r2SCAN predicts that Ir₆La₄O₁₉ (space group I23) has an elastic stiffness C11 of 262 GPa, an elastic stiffness C12 of 74.5 GPa and an elastic stiffness C44 of 48.3 GPa.